DFT results

compound & space group & case & method & remark & result \\
\hline
BaSn3S4 & Pm & (11-1) surface & r2SCAN meta-GGA & - & surface formation energy 0.29 J m⁻² \\
scheelite-type DyNbO4 & - & - & r2SCAN meta-GGA & - & density ρ 7.18 g/cc; formation energy ΔEcp relative to the most competing phases -115 meV per atom \\
cubic Y3InN & Pm-3m & ion: H, by: interstitial, directions: 1 & r²SCAN (on a learned potential's structures, which DFT didn't relax again where its forces were small, with any size correction from that potential's own relaxations) & - & hydrogen interstitial migration energy along the most favorable pathway 0.52 eV \\
tetragonal TaIr2Zn & I4/mmm & - & r2SCAN meta-GGA & - & Young's modulus 298 GPa \\
hexagonal NdPd2Pt3 & P6/mmm & - & r2SCAN meta-GGA & - & density ρ 14.30 g/cc; formation energy ΔEcp relative to the most competing phases -8 meV per atom; electronic density of states at the Fermi level N(EF) 0.74 per eV per atom \\
hexagonal SrIn3 & P6_3/mmc & (0001) facet & r²SCAN+rVV10 & - & surface formation energy 0.75 J m⁻² \\
TaVO4 & I41md & - & r2SCAN meta-GGA & - & formation enthalpy -2.94 eV per atom \\
cubic SrPd3P16F48 & F-43m & - & r²SCAN+rVV10 & the magnetic order is undecided & total magnetic moment per atom 0.03 μB/atom \\
Zr4AlC2 & Cmcm & (001) surface & r2SCAN meta-GGA & - & surface formation energy 1.87 J m⁻² \\
monoclinic Ti8Nb4Ge8H & Pm & NSP calculation & r2SCAN meta-GGA & - & density ρ 6.83 g/cc; cohesive energy (E_coh) 5.28 eV per atom; electronic density of states at the Fermi level N(EF) 0.323 per eV per atom \\
cubic Sc6Mg2N & Fm-3m & - & r2SCAN meta-GGA & - & density ρ 2.90 g/cc; formation energy ΔEcp relative to the most competing phases 33 meV per atom; cohesive energy (E_coh) 4.07 eV per atom; electronic density of states at the Fermi level N(EF) 0.67 per eV per atom \\
tetragonal AgIn2AsSe2 & I-4m2 & - & r²SCAN+rVV10 & - & lowest antisite pair formation energy 0.53 eV \\